Simulation summary

Li₂O₆SbTa in R3 by PBEsol (remark: without LO-TO splitting) -> highest Γ-point phonon frequency 847 cm⁻¹
Mo₄SeTe₇ in P3m1, -1% [11̄00] uniaxial strain by rev-vdW-DF2 (remark: doubtful) -> effective mass of electrons 0.57 m0
HZO in Cmmm by HSE06@PBE -> calculated electronic band gap 5.64 eV
FePd₃ in C2/m by EAM (force field) -> VRH shear modulus G 55.65 GPa, VRH Young's modulus 152.5 GPa, VRH Poisson's ratio 0.370, vL (polycrystal) 4.919 km/s, transverse sound velocity vt of the polycrystalline aggregate 2.236 km/s, elastic-constant Debye temperature TD 311.5 K
manganese chloride in C2/m, -3% (001) biaxial strain, out-of-plane dimension fixed by HSE06 -> maximum local spin moment 4.448 μB
MgCoF4 in Cmmm by vdW-DF-cx -> net magnetic moment μ 0.50 Bohr magnetons per atom
KLaHfRuO6 in F-43m by PBEsol -> density of electronic states g(E) within roughly 0.2 eV on either side of the Fermi level 0.274 states/eV per atom, spin polarization around the Fermi energy -71.50 %
hexagonal diamond (carbon) by HSE06 -> calculated electronic band gap 4.38 eV; vs lab value: C (diamond, Fd-3m): band gap 5.5 eV (bulk)
F₂GeO₄V₂ in Pnma, under biaxial strain of -1% in the (100) plane by r2SCAN -> longest V–X distance (X = first-shell neighbor) 2.010 Å, strain perpendicular to the (100) plane 0.487 %
B₃NP₂ in Imm2, under biaxial strain of +1% in the (100) plane by GFN1-xTB (tight binding) -> reciprocal of the direction-averaged inverse hole effective mass 0.323 m0, strain-induced change in total energy 3.256 meV atom⁻¹, half-trace of the in-plane stress tensor (compression negative) 5.261 GPa
Ru4Ge3Si in R3 by PBE -> a 6.899 Å, unit-cell edge length c 8.330 Å, volumetric mass density 9.435 g/cc, nearest-neighbor distance averaged over all atoms 2.442 Å
AlBAs2 in Pmm2 by HSE06@PBE -> calculated electronic band gap 0.74 eV